Calculated properties

Ga₃InP₃Sb in #156, (112̄0) surface, film thickness 10.1 Å | r²SCAN | electron affinity: 3.81 eV
Hf₂SSe₃ in #31, 2D sheet, 2-layer slab | mTASK (remark: doubtful) | electron affinity: 4.46 eV
AlCsSe₂ in #40, (110) surface, film thickness 13.8 Å | N12-SX | electron affinity: 2.05 eV
NaRbS in #129, (100) surface, film thickness 9.3 Å | SCAN | electron affinity: 1.27 eV
Cd₂BaCs₂O₄ in #12, (010) surface, film thickness 7.9 Å | r²SCAN | electron affinity: 1.57 eV
Bi₂MgBa₂ in #36, (110) surface, film thickness 9.6 Å | LDA | electron affinity: 1.86 eV
InAl4P3Sb2 in R3m, (11-20) surface, 4.1 Å film | sX-LDA | electron affinity: 3.79 eV
HgSe in Pmn21, (110) surface, 7.8 Å film | PBEsol | electron affinity: 4.60 eV
Mo4AlS8 in I-4m2, (001) surface, 4.8 Å film | HISS (remark: doubtful: this k-mesh is coarse for a metal) | electron affinity: 4.52 eV
CdMgTe₂ in #8, (010) surface, film thickness 11.4 Å | PBEsol | electron affinity: 3.68 eV
Pb₃SeTe₂ in #59, (010) surface, film thickness 12.7 Å | SG4 | electron affinity: 3.46 eV
Mn2ZrWO8 in Cmmm, (010) surface, 3.5 Å film | PBEsol (remark: not the ground state) | electron affinity: 5.82 eV
Y₂Ba₂O₅ in #12, (010) surface, film thickness 8.5 Å | PBEsol | electron affinity: 1.01 eV
GaIn₄AsSb₄ in #44, (100) surface, film thickness 9.0 Å | BEEF-vdW | electron affinity: 4.23 eV
AgRbO₂ in #63, (100) surface, film thickness 9.3 Å | LDA | electron affinity: 3.40 eV
Ga₂In₃P₄Sb in #160, (112̄0) surface, film thickness 8.2 Å | PBEsol+D3 | electron affinity: 3.85 eV
SrCuBiS3 in P21/m, (001) surface, 8.4 Å film | HSE06 | electron affinity: 2.82 eV
AlGa₃N₄ in #160, (112̄0) surface, film thickness 4.7 Å | r²SCAN | electron affinity: 3.94 eV
La₂UO₆ in #164, (112̄0) surface, film thickness 7.8 Å | HSE06 | electron affinity: 2.13 eV
BaCaC2O6 in P21/m, (010) surface, 10.4 Å film | BEEF-vdW | electron affinity: 2.62 eV
CaSb₂F₁₂ in #5, 2D sheet, 2-layer slab | r²SCAN+D4 | electron affinity: 5.38 eV
Zn₂SrF₆ in #12, (010) surface, film thickness 4.0 Å | PBEsol | electron affinity: 3.17 eV
GaYF₆ in #225, (001) surface, film thickness 16.2 Å | HISS | electron affinity: 2.79 eV
GaRbP in #12, (010) surface, film thickness 4.0 Å | r²SCAN | electron affinity: 1.38 eV
Hg₂CdSTe₂ in #44, (100) surface, film thickness 6.7 Å | HSE06 | electron affinity: 4.20 eV
RuGdO₄ in #14, (001) surface, film thickness 3.6 Å | PBEsol (remark: not the ground state) | electron affinity: 4.40 eV
BaAg2GeS4 in I222, (001) surface, 11.9 Å film | HSE06 | electron affinity: 3.38 eV
Sn2PtS6 in C2/m, sheet, 1 layer | r²SCAN+rVV10 | electron affinity: 4.90 eV
ZrS₂Br₂, Sb-on-S substitution (Sb(S)) (site 1 of 2) in a sheet, 25% Sb-doped | HISS (remark: doubtful) | electron affinity: 5.04 eV
GeSi₅ in #13, (001) surface, 12.3 Å film with H-terminated surfaces | HSE06 | electron affinity: 3.63 eV
Zn₂MgSrF₈ in #65, (010) surface, film thickness 3.5 Å | r²SCAN | electron affinity: 2.59 eV
Sc2O2ClBr in Pmm2, sheet, 3 layers | r²SCAN+D3(BJ) (remark: doubtful) | electron affinity: 4.21 eV